Computed values

According to DFT-LDA, Cs2Rh2Se3S in Cm (remark: doubtful: it includes the strain energy of another functional's geometry) has a ΔH_mix relative to CsRhSe2 (R-3m) and CsRhS2 (R-3m) of 8.270 meV/atom. According to r²SCAN, a substitutional Zn impurity at the Al site (site 3 of 3) in Ca2Ag4Al5 in Fmmm (1 in 15) has a density of electronic states g(E) within roughly 0.4 eV on either side of the Fermi level of 0.301 states/eV per atom. At the DFT-LDA level, the (100) surface of Li2BaSiTe4 in I-42m (7.5 Å film) shows an E_vac − E_CBM of 4.11 eV. According to vdW-DF2, V2SeS3H2 in Pm (remark: doubtful) has an electron band mass of 1.32 mₑ. At the GGA-PBEsol level, MgIr3 in I4/mmm shows a density of electronic states g(E) within roughly 0.4 eV on either side of the Fermi level of 0.676 states/eV per atom. According to sX-LDA, the (10-10) surface plane of beta-Ca3N2 (3.5 Å film) has an E_vac − E_CBM of 2.02 eV. According to SevenNet-l3i5 (machine-learned potential), Hf5SnSb2 in I4/mcm has an atomic volume of 21.8 Å^3/atom. At the DFT-LDA level, a neutral Ge monovacancy (site 7 of 9) in Sn5Ge9Si2 in Cm (48-atom cell) shows a density of electronic states g(E) within roughly 0.4 eV on either side of the Fermi level of 0.177 states/eV per atom. According to HSE, the (001) surface plane of NbSn2 in I4/mmm (13.9 Å film) has a work function φ of 3.89 eV. At the DFT-LDA level, PtAuB2 in F222 shows a density of electronic states g(E) within roughly 0.4 eV on either side of the Fermi level of 0.289 states/eV per atom. According to HSE12, the (10-10) surface plane of ScZr8 in P6/mmm (14.9 Å film) has a density of electronic states g(E) within roughly 0.2 eV on either side of the Fermi level of 0.765 states/eV per atom. At the SOGGA level, CsKNaI3 in C2/m shows a hole conductivity effective mass (directional harmonic mean) of 1.086 mₑ.